Calculated properties

* HgAl2SiSb4 (I-42m): HSE06 calculated band gap 1.1 eV
* TiGeO4 (Cmmm, no. 65): r²SCAN+rVV10 density 5.20 g/cm³, energy above competing phases 13 meV/atom, cohesive energy 6.02 eV/atom